Computed values

We ran HSE06 ΔSCF on r2SCAN geometries on a pair made of a N-for-Se substitution and an interstitial H atom in zinc-blende ZnSe (charge 0, atom: Se with 4 Zn at 2.37 to 2.49 Å, 3.5 Å from the defect) (remark: such values missed their lab check, which had only other elements) and found that its core-level Se 3d binding-energy shift (relative to the perfect crystal) is 0.23 eV.